DFT results

| crystal | symmetry | theory | remark | result |
|---|---|---|---|---|
| Be5Zn | F-43m | DFT-PBEsol | - | E_f 0.06 eV per atom |
| PdTi4 | I4/mmm | optB86b-vdW | doubtful: it includes the strain energy of another functional's geometry | E_f -0.24 eV per atom |
| KCo2P2 | I4/mmm | r²SCAN+rVV10 | - | E_f -0.59 eV per atom |
| BiNiIn2AgSb | C2 | DFT (LDA) | - | volume 20.9 Å³/atom |